First-principles data

crystal & space group & system & functional & remark & E_f [eV] \\
\hline
TeSe2 & - & V_Te^{×} defect in a sheet, Se-rich limit, 36-atom supercell & PET-MAD-S 1.6 (machine-learned potential) & - & 2.84 \\
ordered Hf0.2Ti0.8C & I4/m, no. 87 & V_Ti^{×} defect, vs. pure elements, 40 atoms/cell & r2SCAN & - & 9.17 \\
Ta2V3W intermetallic & R-3m, no. 166 & Ta_V^{×} defect, vs. pure elements, 24 atoms/cell & PET-MAD-S 1.6 (machine-learned potential) & - & 0.48 \\
Y8Si3Te3Se & R-3m & neutral H interstitial, 30-atom cell, from the pure elements & PBEsol & - & -0.66 \\
MgSc4Cu5 intermetallic & P4/mmm, no. 123 & V_Sc^{×} defect (site 1 of 2), vs. pure elements, 40 atoms/cell & r2SCAN & doubtful & 2.51 \\
CaCuSb & P63/mmc & neutral Sb vacancy, 24-atom cell, from the pure elements & r2SCAN & - & 3.79 \\
HfVAl2 intermetallic & P4/mmm, no. 123 & Vac_V^{×} defect, vs. pure elements, 32 atoms/cell & PBEsol & - & 0.96 \\
potassium sodium silver phosphide KNa2Ag3P2 & R-3m, no. 166 & Na_K^{×} defect, vs. pure elements, 32 atoms/cell & PBEsol & - & 0.45 \\
magnesium tin oxide MgSnO2 & Aem2, no. 39 & V_O^{×} defect (5-fold site), vs. pure elements, 32 atoms/cell & r²SCAN+D3(BJ) & - & 5.95 \\
ordered CdS0.2Te0.8 & Cm, no. 8 & H_i^{×} defect, vs. pure elements, 30 atoms/cell & HSE06 & doubtful: it includes the strain energy of another functional's geometry & 2.06 \\
Mg7YZn5 & Cm & neutral Mg vacancy (next to 6 Mg, 2 Y and 4 Zn), 26-atom cell, from the pure elements & PBEsol & - & 0.72 \\
vanadium molybdenum gallium carbide VMo3Ga2C2 & P3m1, no. 156 & Vac_Mo^{×} defect (site 2 of 3), vs. pure elements, 32 atoms/cell & PET-OMat-S (machine-learned potential) & - & 1.16 \\